Crystal  Space group  Case  Functional  Remark  E_form [eV]
AlPt₃  P4/mbm, No. 127  neutral aluminum vacancy, supercell size: 32 atoms, chemical potential limit: Pt-rich  PBEsol  -  1.08
NbSSe  P6̄m2, No. 187  neutral sulfur vacancy, 24-atom supercell, referenced to the pure elements  LDA  doubtful: it includes the strain energy of another functional's geometry  2.73
Sr₂SeS  P4/nmm, No. 129  neutral strontium vacancy (next to 1 S and 5 Se), 32-atom supercell, referenced to the pure elements  PBE+D3(BJ)  doubtful: it includes the strain energy of another functional's geometry  7.23
MnSr₂O₄  I4/mmm, No. 139  neutral native oxygen interstitial, 28-atom supercell, referenced to the pure elements  TPSS  doubtful: it includes the strain energy of another functional's geometry  1.48
NiCoSi₄  R3̄m, No. 166  neutral oxygen interstitial, 24-atom supercell, referenced to the pure elements  PBEsol  doubtful  -0.39
HfTi4N5  R-3m  neutral Ti-on-Hf antisite, 40-atom cell, from the pure elements  r2SCAN  doubtful  -0.33
Al₆TaTi  Cmmm, No. 65  neutral titanium vacancy, 32-atom supercell, referenced to the pure elements  PBEsol  -  2.31
RbK₂CsI₂Br₂  I4̄m2, No. 119  neutral cesium antisite on the potassium site (next to 2 Br and 4 I), 32-atom supercell, referenced to the pure elements  MACE-MPA-0+D3(BJ) (machine-learned potential)  -  -0.02
Mg₄SiGe  R3̄m, No. 166  neutral germanium antisite on the magnesium site (next to 3 Ge and 1 Si), +1.6% equibiaxial strain in (0001) ∥ cubic {111}, supercell size: 24 atoms, pure elemental reservoirs  PET-OMat-S (machine-learned potential)  -  1.19
SnSi₃Ge₄  P3m1, No. 156  neutral silicon vacancy (site 1 of 3), 32-atom supercell, referenced to the pure elements  LDA  -  2.91
Pu2C3-type lanthanum sesquicarbide  -  neutral native carbon interstitial, supercell size: 40 atoms, chemical potential limit: La-rich  PBE  -  3.00
TiZr₂N₃  P3̄m1, No. 164  neutral titanium vacancy, 24-atom supercell, referenced to the pure elements  MACE-MPA-0 (machine-learned potential)  -  3.31
Fe2Co3Cu3  P4mm  neutral Fe vacancy (next to 4 Co and 8 Cu), 32-atom cell, from the pure elements  PET-OMat-S (machine-learned potential)  -  1.31
Al₃InC₃  P6̄m2, No. 187  neutral native aluminum interstitial, 28-atom supercell, referenced to the pure elements  WC  doubtful: it includes the strain energy of another functional's geometry  -0.99
Ni₆CoMn  P4/mmm, No. 123  neutral nickel vacancy (next to 4 Co and 8 Ni), 32-atom supercell, referenced to the pure elements  PBE  doubtful: it includes the strain energy of another functional's geometry  1.60
Cd₄Se₃S  P4̄3m, No. 215  neutral selenium vacancy, 32-atom supercell, referenced to the pure elements  MACE-MPA-0 (machine-learned potential)  -  2.76
wurtzite HgS  P63mc  neutral Ar interstitial, 36-atom cell, S-rich  PBEsol  -  2.14
VSnTe4  P2/m  neutral Sn vacancy, 24-atom cell, from the pure elements  r2SCAN+rVV10  doubtful: it includes the strain energy of another functional's geometry  1.36
Ga₂CaSb₂  R3̄m, No. 166  neutral calcium vacancy, 35-atom supercell, referenced to the pure elements  PBE  -  2.26
rocksalt scandium antimonide  Fm3̄m, No. 225  neutral antimony vacancy, supercell size: 32 atoms, chemical potential limit: Sb-rich  MACE-MPA-0 (machine-learned potential)  -  2.66
PbGe  F4̄3m, No. 216  neutral germanium antisite on the lead site, supercell size: 32 atoms, chemical potential limit: Pb-rich  PET-OMat-S (machine-learned potential)  -  -0.72
Sc₂SeTe₂  P6̄m2, No. 187  neutral scandium vacancy (3-fold site), 35-atom supercell, referenced to the pure elements  LDA  doubtful: it includes the strain energy of another functional's geometry  3.25
Be₃Cd₃S₅Se  P3m1, No. 156  neutral sulfur vacancy (site 3 of 5), 36-atom supercell, referenced to the pure elements  WC  doubtful: it includes the strain energy of another functional's geometry  4.58
Zn2SeTe  P3m1  neutral Te vacancy (site 2 of 2), 32-atom cell, from the pure elements  PET-OMat-S (machine-learned potential)  -  2.79
NbTaHfC₃  Imm2, No. 44  neutral carbon vacancy (site 2 of 3), 30-atom supercell, referenced to the pure elements  PET-MAD-S 1.6 (machine-learned potential)  -  1.06
sodium disulfide (NaS)  P31m, No. 157  neutral hydrogen interstitial, supercell size: 36 atoms, chemical potential limit: S-rich  PBEsol  -  0.39
Au₂Na  I4₁/amd, No. 141  neutral gold vacancy, -0.5% biaxial (001) strain, 24-atom supercell, Na-rich conditions  r2SCAN  -  0.45
rutile tin dioxide  P4₂/mnm, No. 136  neutral native oxygen interstitial, supercell size: 24 atoms, chemical potential limit: Sn-rich  PET-OMat-S+D3(BJ) (machine-learned potential)  -  4.94
monoclinic HfO2  P21/c  neutral O vacancy (4-fold site), 24-atom cell, Hf-rich  PBE  -  1.00
NiCo₃Si₈  Pm3̄m, No. 221  neutral silicon antisite on the cobalt site, 24-atom supercell, referenced to the pure elements  LDA  -  3.25
zincblende zirconium carbide  F4̄3m, No. 216  neutral zirconium vacancy, supercell size: 32 atoms, chemical potential limit: C-rich  r2SCAN  -  7.50
AlAuPt₁₀P₂  Pmmm, No. 47  neutral phosphorus vacancy, 28-atom supercell, referenced to the pure elements  PET-MAD-S 1.6 (machine-learned potential)  -  2.89